Simulation summary

Calculations on TiAl2Si [I4/mmm, tetragonal] with r²SCAN yield a theoretical density of 3.65 g/cm3, an energy above the lowest-energy combination of other phases of 28 meV/atom, a cohesive energy of 4.54 eV atom⁻¹ and a DOS at E_F of 0.44 per eV per atom.

With r²SCAN, we obtain for Ni3HgSnS2 [R-3m] a theoretical density of 8.17 g/cm3, an energy above the lowest-energy combination of other phases of -12 meV/atom, a cohesive energy of 3.73 eV atom⁻¹ and a DOS at E_F of 0.39 per eV per atom.

With r²SCAN, we obtain for RbCaI3 [Pnma, orthorhombic] a theoretical density of 3.84 g/cm3, an energy above the lowest-energy combination of other phases of 10 meV/atom and a cohesive energy of 3.14 eV atom⁻¹.

With r²SCAN, we obtain for MoNiP2 [P63/mmc, hexagonal] a theoretical density of 6.56 g/cm3, a cohesive energy of 4.46 eV atom⁻¹ and a DOS at E_F of 0.557 per eV per atom.

Calculations on LaBiHI2 [R-3m, rhombohedral] with r²SCAN yield a theoretical density of 5.90 g/cm3, an energy above the lowest-energy combination of other phases of 17 meV/atom and a cohesive energy of 3.40 eV atom⁻¹.

Calculations on rock-salt LaO [Fm-3m, cubic] with r²SCAN yield a theoretical density of 7.54 g/cm3, an energy above the lowest-energy combination of other phases of 13 meV/atom, a cohesive energy of 6.44 eV atom⁻¹ and a DOS at E_F of 0.52 per eV per atom.

With r²SCAN+D4, we obtain for HgBr [I4/mmm, tetragonal] a theoretical density of 7.59 g/cm3 and an energy above the lowest-energy combination of other phases of -65 meV/atom. When it is measured, the density is 7.51 g/cm³.

Calculations on Li2Si2O5 [Ccc2, orthorhombic] with r²SCAN yield a theoretical density of 2.45 g/cm3 and a cohesive energy of 5.80 eV atom⁻¹. In experiments on it, the density is 2.454 g/cm³ (orthorhombic).

With r²SCAN, we obtain for Th2O2NF [Pmmn, orthorhombic] a theoretical density of 9.53 g/cm3, an energy above the lowest-energy combination of other phases of 34 meV/atom and a cohesive energy of 7.50 eV atom⁻¹.

With rev-vdW-DF2, we obtain for TlSbTe2 [R-3m, rhombohedral] a theoretical density of 7.14 g/cm3 and an energy above the lowest-energy combination of other phases of -22 meV/atom. Measurements on it find a density of 7.34 g/cm³ (X-ray density).

With r²SCAN, we obtain for LaTlPb2 [P4/mmm, tetragonal] a theoretical density of 10.58 g/cm3, an energy above the lowest-energy combination of other phases of -7 meV/atom, a cohesive energy of 3.45 eV atom⁻¹ and a DOS at E_F of 0.32 per eV per atom.

Calculations on BiNbS2 [P63/mmc] with PBEsol yield a theoretical density of 7.18 g/cm3 and a DOS at E_F of 0.21 per eV per atom.

With r²SCAN, we obtain for rock-salt LiCl a theoretical density of 2.11 g/cm3, an energy above the lowest-energy combination of other phases of -1030 meV/atom and a cohesive energy of 3.51 eV atom⁻¹. As measured, it has a density of 2.1 g/cm³ (given as relative density) and a cohesive energy of 3.53 eV per atom (heats of formation).

Calculations on WNiSi [Cmcm] with r²SCAN yield a theoretical density of 12.36 g/cm3, an energy above the lowest-energy combination of other phases of -74 meV/atom, a cohesive energy of 6.18 eV atom⁻¹ and a DOS at E_F of 0.42 per eV per atom.

With r²SCAN+rVV10, we obtain for NH4CdCl3 [Pnma, orthorhombic] a theoretical density of 3.01 g/cm3, an energy above the lowest-energy combination of other phases of -7 meV/atom and a cohesive energy of 3.11 eV atom⁻¹. Measurements on NH4CdCl3 (Pnma) find a density of 2.92 g/cm³ (orthorhombic).

With r²SCAN+rVV10, we obtain for LiSrBi2Br [P4/nmm, tetragonal] a theoretical density of 6.83 g/cm3, an energy above the lowest-energy combination of other phases of 40 meV/atom, a cohesive energy of 3.12 eV atom⁻¹ and a DOS at E_F of 0.28 per eV per atom.

Calculations on Hg7Br4 [P2/m, monoclinic] with r²SCAN+D4 yield a theoretical density of 8.10 g/cm3.

With PBEsol, we obtain for Th3PtCd5 [P-62m] a theoretical density of 11.15 g/cm3 and a DOS at E_F of 0.58 per eV per atom.

With r²SCAN+rVV10, we obtain for MgNH [P4/nmm] a theoretical density of 2.04 g/cm3, an energy above the lowest-energy combination of other phases of 24 meV/atom and a cohesive energy of 3.72 eV atom⁻¹.

Calculations on fergusonite SmNbO4 with r²SCAN yield a theoretical density of 6.57 g/cm3 and an energy above the lowest-energy combination of other phases of -125 meV/atom.

Calculations on Li2PdSb [P63/mmc, hexagonal] with r²SCAN yield a theoretical density of 5.30 g/cm3, an energy above the lowest-energy combination of other phases of 94 meV/atom, a cohesive energy of 3.05 eV atom⁻¹ and a DOS at E_F of 0.50 per eV per atom.

Calculations on Li2Ba2MoO6 [C2/m] with r²SCAN yield a theoretical density of 5.51 g/cm3 and a cohesive energy of 5.30 eV atom⁻¹.

Calculations on TlZrS2 [R-3m, rhombohedral] with r²SCAN yield a theoretical density of 5.69 g/cm3, an energy above the lowest-energy combination of other phases of 39 meV/atom and a DOS at E_F of 0.52 per eV per atom.

Calculations on MoSi2-type Au2Al [I4/mmm, tetragonal] with r²SCAN yield a theoretical density of 14.23 g/cm3, an energy above the lowest-energy combination of other phases of 14 meV/atom, a cohesive energy of 3.79 eV atom⁻¹ and a DOS at E_F of 0.22 per eV per atom.

With PBEsol, we obtain for PdAg [P4/nmm] a theoretical density of 11.47 g/cm3 and a DOS at E_F of 0.53 per eV per atom.

Calculations on BaCaZr2O6 [R3, rhombohedral] with LDA yield a theoretical density of 5.60 g/cm3.

Calculations on LuNbN2 [P63/mmc, hexagonal] with r²SCAN yield a theoretical density of 10.55 g/cm3, an energy above the lowest-energy combination of other phases of -39 meV/atom and a cohesive energy of 6.83 eV atom⁻¹.

With r²SCAN, we obtain for BiSbS3 [R3m, rhombohedral] a theoretical density of 5.38 g/cm3, an energy above the lowest-energy combination of other phases of 59 meV/atom and a cohesive energy of 3.04 eV atom⁻¹.

Calculations on CsBr4Cl [P21/m, monoclinic] with r²SCAN+rVV10 yield a theoretical density of 3.77 g/cm3, an energy above the lowest-energy combination of other phases of 37 meV/atom and a cohesive energy of 2.12 eV atom⁻¹.

Calculations on GaSe [C2/m, monoclinic] with r²SCAN+rVV10 yield a theoretical density of 4.80 g/cm3, an energy above the lowest-energy combination of other phases of 84 meV/atom and a cohesive energy of 3.45 eV atom⁻¹. Experimentally, GaSe (phase not stated) has a density of 5.03 g/cm³ (298 K).

Calculations on BaSrTl6 [P-6m2, hexagonal] with r²SCAN yield a theoretical density of 9.40 g/cm3, an energy above the lowest-energy combination of other phases of 21 meV/atom, a cohesive energy of 2.39 eV atom⁻¹ and a DOS at E_F of 0.47 per eV per atom.

With PBEsol, we obtain for Th3Ti2N6 [I4/mmm] a theoretical density of 9.75 g/cm3 and a DOS at E_F of 0.29 per eV per atom.